DFT results

In24GeBi22Te (space group P4mm), (001) surface, slab: large
functional: DFT (r2SCAN)
r2SCAN-calculated hydrogen adsorption energy ΔE_H: -0.34 eV
r2SCAN-calculated chlorine adsorption energy ΔE_Cl: -0.96 eV
E_ads(H) − E_ads(Cl) (r2SCAN): 0.62 eV

ZrMo3N6 (space group P63/mcm), neutral N vacancy
functional: r²SCAN with the RPA's correction
RPA-corrected nitrogen vacancy formation energy: 0.13 eV

ordered MgSn0.5Si0.5As2 (space group I-4, No. 82), (1 0 0) slab
functional: r²SCAN+rVV10
E_surf: 0.97 J m⁻²

CaLu2ZrSeS5 (space group Cm, No. 8)
functional: r²SCAN+rVV10
compression modulus: 47 GPa